- Y₆SnAs₂Se₃ (C2/m), 119Sn Mössbauer spectrum: r2SCAN+rVV10 isomer shift (IS) at the Sn site relative to CaSnO₃ or SnO₂ 1.90 mm/s, QS(Sn) 0.11 mm/s
- AuPuO5 (P-1): DFT-r2SCAN net magnetization 0.00 μ_B/atom
- KDyW₂O₈ (C2/c): DFT-r2SCAN splitting of the top two valence bands 0.01 eV
- Na2BiMoF8 (P2/m): r2SCAN+U hole effective mass along a 7.4 m₀
- Np₂O₅ (C2/c): DFT-r2SCAN B/G ratio 2.27, longitudinal sound velocity vL 4.63 km/s, transverse sound velocity 2.44 km/s, mean sound velocity vm 2.73 km/s, Debye temperature θD 321 K, lower limit of lattice thermal conductivity 0.83 W/m-K
- Pb₂SnS₂Cl₂ (C2/m): r2SCAN+rVV10 in-plane effective electron mass m*e,∥ 0.45 m₀, electron effective mass mn* (density of states) 0.90 m₀, electron effective density of states (Nc) at room temperature 2.2e+19 cm⁻³, energy of the next conduction band above the lowest one 0.50 eV, valence-band hole effective mass 0.88 m₀, effective mass of holes within the layers 0.98 m₀
- SrBiMnSbO₆ (Pc): r2SCAN+U K0 114 GPa
- NaBiMgS₃ (P2₁/m): DFT-r2SCAN electron mass parallel to the b-axis 0.26 m₀, electron effective mass at 17° from c* 0.30 m₀, electron mass 17° off the a-axis 1.9 m₀
- La2RhTe (R-3m): r2SCAN+rVV10 real part of the dielectric function at 633 nm 11, Im(ε) at 633 nm 6.8
- Ca2Pt2Au (Immm): DFT-r2SCAN elastic constant C44 23.5 GPa, elastic constant C55 22.3 GPa, elastic constant C66 43.1 GPa
- Nb₃Fe (Pm-3n): DFT-r2SCAN real part of the dielectric function at 633 nm -15, Im(ε) at 633 nm 32
- La₂RhIn₆Sn₂ (P4/mmm): DFT-r2SCAN ⟨q_Bader⟩(La) 1.28 e, ⟨q_Bader⟩(Rh) -0.98 e, ⟨q_Bader⟩(In) -0.03 e, ⟨q_Bader⟩(Sn) -0.70 e
- SrCaRh₂In₄ (Amm2): DFT-r2SCAN ε2 at 0.5 eV excluding the intraband (Drude) term 43, ε2 at 0.75 eV excluding the intraband (Drude) term 33, ε2 at 1 eV excluding the intraband (Drude) term 27, ε2 at 1.25 eV excluding the intraband (Drude) term 28, ε2 at 1.5 eV excluding the intraband (Drude) term 19, ε2 at 2 eV excluding the intraband (Drude) term 10
- CePdSb (P6₃/mmc): DFT-r2SCAN electric field gradient Vzz at Pd 12.6 ×10²¹ V/m², asymmetry parameter of the electric field gradient at Pd 0.00, unsigned quadrupole coupling constant (QCC) of Pd 201 MHz, highest-frequency Pd NQR line 60.2 MHz, electric field gradient Vzz at Sb -9.75 ×10²¹ V/m², asymmetry parameter of the electric field gradient at Sb 0.00
- Hf₂VS₄ (C2/m): DFT-r2SCAN (remark: metallic, and in good metals electrons carry most of the heat) B/G ratio 1.52, longitudinal sound velocity vL 4.88 km/s, transverse sound velocity 2.89 km/s, mean sound velocity vm 3.20 km/s, Debye temperature θD 359 K, lower limit of lattice thermal conductivity 0.84 W/m-K
- BiTiNbO₆ (P1): DFT-r2SCAN shear modulus of elasticity 59.9 GPa, Young's modulus 154 GPa, Poisson's ratio 0.28, ρ_calc 6.12 g/cm^3, bulk modulus under hydrostatic loading 116 GPa, universal anisotropy factor AU 0.78
- Na₄Zn₂GeSi (Amm2): DFT-r2SCAN real part of the dielectric function at 633 nm 20, Im(ε) at 633 nm 14
- BaIr2Ge2 (P21/c): DFT-r2SCAN theoretical energy gap 0.00 eV
- Cr2VTe4 (C2/m): DFT-r2SCAN unsigned quadrupole coupling constant (QCC) of V 1.69 MHz, highest-frequency V NQR line 0.363 MHz
- Sc₇Au₂Te₂ (Imm2): DFT-r2SCAN ωp 2.32 eV, vF,rms 2.55 ×10⁵ m/s, product of electrical resistivity ρ and carrier mean free path λ 24.3 ×10⁻¹⁶ Ω m², ħω_p,min 0.67 eV, ωp,max 3.90 eV, resistivity scaling figure of merit ρλ for the best axis 8.75 ×10⁻¹⁶ Ω m²
- Ta₅Ga₄ (P6₃/mcm): DFT-r2SCAN Ta–Ga nearest-neighbor distance 2.59 angstrom, nearest-neighbour Ta–Ta distance 2.71 angstrom
- Sc₂IrAu (P4/mmm): DFT-r2SCAN unscreened intraband plasma energy 6.04 eV, smallest principal value of unscreened ħω_p 4.98 eV, lowest bulk plasmon energy 12.35 eV, plasmonic quality factor −ε1/ε2 at 633 nm 0.41, opaque-surface solar absorptance α_sol 40 %, VLT (10 nm film) 46 %
- NaGaThCl₆ (P4₂nm): r2SCAN+rVV10 theoretical spin-orbit-corrected direct band-gap energy 3.61 eV
- HfZrTiNi₂Pd₂As₄ (Pm): DFT-r2SCAN electric field gradient Vzz at Hf 11.8 ×10²¹ V/m², asymmetry parameter of the electric field gradient at Hf 0.71, unsigned quadrupole coupling constant (QCC) of Hf 961 MHz, highest-frequency Hf NQR line 195 MHz, electric field gradient Vzz at Zr -3.97 ×10²¹ V/m², asymmetry parameter of the electric field gradient at Zr 0.37